Computed values

A surface Zn atom (bonded to 2 F and O, and to C of the adsorbate; 1.2 Å below the adsorbate-free surface's top heavy atom) beside reacted AlMe2Cl (split into C2H6Al (on F, O and Zn) and Cl (on Zn)) on wurtzite ZnO(10-10) face after fluorination to 11.9 F atoms per nm² (0.75 nm⁻² coverage) was studied in HSE06 ΔSCF on r2SCAN+rVV10 geometries (remark: its lab check passed, but had no case like this; the surface is metastable, as it has a lower form; other products may be lower), where its Zn 2p3/2 core-level shift with respect to the substrate line equals 0.35 eV.